DFT results

PtNi2Si4 [R-3m], (11-20) surface, 9.2 Å film by HSE03 => work function 4.95 eV
tetragonal InAu₂Hf₂ [P4₂/mnm], (1 0 1) face, 10.2 Å film by vdW-DF-cx => work function 3.71 eV
hexagonal close-packed barium, (101̄0) face, 3.8 Å film by optB88-vdW => work function 2.55 eV [measured: Ba (Im-3m): work function = 2.48 eV (polycrystal, photoelectric)]
TiAu2Zn2 [Cmcm], (001) surface, 6.5 Å film by r²SCAN+SOC => work function 4.43 eV
tetragonal MnCrV₄ [P4/mmm], (1 1 0) face, 6.1 Å film by HSE06 => work function 4.86 eV
monoclinic Nb₂Zr₃N₅ [C2/m], (1 0 0) face, 18.4 Å film by HSE06 => work function 4.60 eV
WTaS₃Se, atomically thin sheet by r2SCAN (remark: doubtful) => work function 5.68 eV
CaInF6 [Fm-3m], (001) surface, 4.3 Å film by r²SCAN+D3(BJ) => work function 9.66 eV
La2SeSTe4, neutral Se vacancy in a sheet, 32-atom cell by r2SCAN (remark: doubtful) => work function 4.61 eV
rhombohedral ZnAgPdCa [R3m], (112̄0) face, 6.6 Å film by r²SCAN+SOC => work function 3.89 eV
Sr2PtZn [P21/m], (100) surface, 11.5 Å film by vdW-DF2 => work function 3.35 eV
CaSc4Pd5 [P4/mmm], (110) surface, 9.4 Å film by HSE06 => work function 3.39 eV
rutile molybdenum dioxide [P4₂/mnm], (1 0 1) face, 10.4 Å film by HSE06 => work function 4.47 eV [measured: MoO2 (P21/c): work function = 5.9 eV (photoemission spectroscopy)]
PtNb, film, in (100) orientation,, about 9 Å thick, with V for the outermost Nb by SCAN+rVV10 (remark: doubtful) => work function 4.69 eV
Ca3Pd2Au [P4/mmm], (110) surface, 4.9 Å film by HSE06 => work function 2.63 eV
hexagonal Sn₂Ni₄YLa [P6̄m2], (112̄0) face, 4.3 Å film by PBEsol => work function 3.30 eV
Cu2GeSeTe2 [Imm2], (100) surface, 8.5 Å film by HSE06 => work function 5.25 eV
rhombohedral RhSrBaGe [R3m], (112̄0) face, 6.5 Å film by HSEsol+SOC => work function 2.54 eV
Ca₃Sr₄, film, in (110) orientation,, about 10 Å thick ({110} on the underlying cubic axes), with Sc for the outermost Ca by HSE06 => work function 2.66 eV
orthorhombic WVTaSi₆ [Fmm2], (0 1 0) face, 4.0 Å film by r2SCAN => work function 4.42 eV
cubic GaNiFeMn [F4̄3m], (1 1 0) face, 8.0 Å film by HSE06 (remark: doubtful) => work function 4.47 eV
tetragonal PdCo₃Fe₄ [I4₁/amd], (1 1 0) face, 8.1 Å film by r2SCAN => work function 4.80 eV
orthorhombic MoZrN₂ [Pnma], (0 1 0) face, 7.6 Å film by r2SCAN => work function 3.75 eV
Ba2In3Bi2 [C2/m], (100) surface, 17.3 Å film by optB88-vdW => work function 3.60 eV
face-centered cubic nickel, (1 1 0) face, 7.3 Å film by WC => work function 4.57 eV [measured: work function = 5.04 eV (fcc, single crystal, (110) face, photoemission)]
rhombohedral VSb₃Se₈ [R3̄m], atomically thin sheet, 1 layer by r2SCAN => work function 5.60 eV
TiTaAlN [P-6m2], (11-20) surface, 4.5 Å film by r²SCAN+SOC => work function 3.71 eV
Nb8Fe [Fmmm], (010) surface, 14.5 Å film by HISS => work function 3.90 eV
trigonal Al₄CuAg [P3m1], (112̄0) face, 5.7 Å film by HSE06 (remark: doubtful: the cells may differ in a second way, such as a distortion that only some of them made, so their differences needn't come from the stated change) => work function 4.30 eV
cubic AuSb [Fm3̄m], (1 1 0) face, 4.0 Å film by LDA => work function 4.59 eV
rhombohedral Zn₆NiIrBa₂ [R3̄m], (101̄0) face, 7.6 Å film by PBEsol => work function 3.05 eV
VGe2 [P6222], (11-20) surface, 8.7 Å film by LDA => work function 4.52 eV